Computed values

Crystal	Symmetry	Method	Result	measured
CrAs<sub>2</sub>O<sub>7</sub>	P1, No. 1	r2SCAN+U	computed minimum direct band gap 0.43 eV	-
anatase TiO2	I41/amd	r2SCAN+U	computed minimum direct band gap 3.04 eV	smallest direct gap = 3.5 eV (anatase)
BeHF	Pna2<sub>1</sub>, No. 33	r2SCANh	computed minimum direct band gap 7.39 eV; D<sub>calc</sub> 1.57 g/cc; signed distance to the hull of all other phases (positive above) 54 meV atom⁻¹	-
Li3BiO4	C2/m	HSE06	computed minimum direct band gap 3.02 eV	-
Sr<sub>2</sub>Mn<sub>2</sub>BiAs<sub>3</sub>	Imm2, No. 44	r2SCAN	computed minimum direct band gap 0.43 eV	-
Ca<sub>2</sub>Y<sub>2</sub>ZnN<sub>4</sub>	I4/mmm, No. 139	HSE06	computed minimum direct band gap 1.59 eV	-
CsRuCl<sub>6</sub>	R-3, No. 148	r2SCAN+rVV10	computed minimum direct band gap 1.09 eV	-
RaAc<sub>2</sub>O<sub>4</sub>	Fd-3m, No. 227	HSE06	computed minimum direct band gap 3.83 eV; D<sub>calc</sub> 7.74 g/cc; signed distance to the hull of all other phases (positive above) 3 meV atom⁻¹	-